Simulation summary

Q: What does DFT (r2SCAN) give for a N dopant on a C site (N_C) in CaC2-type C2La (sublattice concentration 1/16)?
A: The density of states within about 0.4 eV of the Fermi level is 0.324 states/eV per atom.

Q: What does DFT (PBE) give for the (010) surface of Li4Cl3Br in C2/m (9.1 Å film)?
A: The electron affinity is 1.78 eV.

Task: estimate the PBEsol+SOC result for the (100) face of ordered PtGe0.5Si0.5 in Pmn21, No. 31 (t_film = 7.3 Å).
Answer: density of states within about 0.2 eV of the Fermi level 0.438 states/eV per atom

Task: estimate the HSE06@PBE result for the (11-20) face of C2HfSi in R3m, No. 160 (t_film = 8.3 Å).
Answer: computed band gap 1.42 eV